Crystal & Symmetry & System & Theory & Remark & Result & experiment \\
\hline
TiTa$_2$NbC$_4$ & I-4m2 & - & r2SCAN+SOC & - & density of states within about 0.2 eV of the Fermi level 0.311 states/eV per atom & - \\
CaB$_2$H$_8$ & P4$_2$/m & neutral calcium-site vacancy, cell size N$_{atoms}$ = 44 & LDA & - & net spin moment of the cell 2 μB; largest spin moment on one atom 0.235 μB & - \\
Ca$_2$RuAg$_3$O$_6$ & C2/m & mercury atom occupying a silver lattice site (3-fold site), 1 out of 9 & GAM & not the ground state & net spin moment of the cell 8 μB; largest spin moment on one atom 1.992 μB & - \\
Ga$_7$P$_4$Sb$_3$ & Cm & - & HSE06 & - & computed gap between filled and empty levels 0.085 eV & - \\
Ag$_4$Sn(101) slab & I4/m & d$_{slab}$ = 3.5 Å & r2SCAN+D3(BJ)+SOC & - & density of states within about 0.2 eV of the Fermi level 0.356 states/eV per atom & - \\
Ag$_2$SnTe$_3$ & Fdd2 & lead atom occupying a silver lattice site (site 1 of 3), 1 out of 8 & HSE06 & doubtful & computed widest gap near the Fermi level 0.361 eV & undoped Ag2SnTe3 (phase not stated): band gap = 0.08 eV (thermal gap, transport) \\
InGaSe2 & P3m1 & sheet, 1 layer & LDA & doubtful & ionization potential 6.01 eV & - \\
Pd$_3$NiGe$_4$ & Pm & tin atom occupying a germanium lattice site (next to 2 Ge, 2 Ni and 4 Pd), 1 out of 16 & rev-vdW-DF2 & doubtful: it includes the strain energy of another functional's geometry & substitution energy 0.30 eV & - \\